Computed values

Crystal & Symmetry & System & Theory & Remark & Result \\
\hline
NaLaSe2 & R-3m & - & r2SCAN+rVV10 and r2SCAN & - & α$_e$ 2.00; polaron binding energy E$_{pol}$ (electron) 54 meV; m*$_{pol}$ (electron) 0.89 m0; α$_h$ 3.11; hole polaron stabilization energy 86 meV; polaron-renormalized hole effective mass 3.2 m0 \\
Na$_2$B$_2$O$_4$(OH)$_4$·6H$_2$O & P$\bar{1}$, no. 2 & n-type carriers & r2SCAN + SOC & - & 900 K Seebeck coefficient when doped to 1e+18 carriers per cubic centimeter -730 μV/K; 900 K Seebeck coefficient when doped to 1e+19 carriers per cubic centimeter -531 μV/K; 900 K Seebeck coefficient when doped to 1e+20 carriers per cubic centimeter -333 μV/K; 900 K Seebeck coefficient when doped to 1e+21 carriers per cubic centimeter -137 μV/K \\
BiScO4 & Cmmm & - & r²SCAN & - & maximum phonon wavenumber 713 cm⁻¹; highest zone-centre LO frequency 709 cm⁻¹; mean vibrational frequency 345 cm⁻¹; Debye characteristic temperature from the first moment of the phonon spectrum 662 K; largest gap in the phonon spectrum 0 cm⁻¹; zero-point energy 64.2 meV atom⁻¹ \\
CuCoP$_2$O$_7$ & P1, no. 1 & - & r2SCAN+U and HSE06 & - & frequency of the highest polar LO mode 1236 cm⁻¹ \\
La$_2$ScInO$_6$ & P2$_1$/c, no. 14 & - & r²SCAN & without LO-TO splitting & highest Γ-point phonon frequency 643 cm⁻¹ \\
monoclinic nickel diphosphide & C2/c, no. 15 & for T = 300 K & r²SCAN & - & median speed of heat-carrying phonons along the lowest-κ direction 2.5 km s⁻¹; τ$_{median}$ of heat carriers along the axis of smallest κ 79 ps \\
Bi$_4$GeS$_7$ & Cm, no. 8 & - & r2SCAN+rVV10 & - & formation energy from the elements -0.38 eV atom⁻¹ \\
SrSi$_2$ (strontium disilicide) & P4$_3$32, no. 212 & n-type carriers & r2SCAN + SOC & The undoped crystal's own electrons and holes change the coefficient by 10 μV/K or more up to 10²⁰ per cm³ at 300 K, up to 10²¹ at 600 K and up to 10²¹ at 900 K, and the second set's often at heavier doping and lower temperature too. Those values, of which some even have their sign reversed, hang on the overlap, and on giving electrons and holes the same relaxation time. r2SCAN can close a real gap. HSE06 gives these bands a gap of 0.05 eV & highest power factor normalised by the relaxation time at 300 K 9.5 ×10¹⁰ W/(m K² s); highest power factor normalised by the relaxation time at 600 K 12 ×10¹⁰ W/(m K² s); highest power factor normalised by the relaxation time at 900 K 8.4 ×10¹⁰ W/(m K² s) \\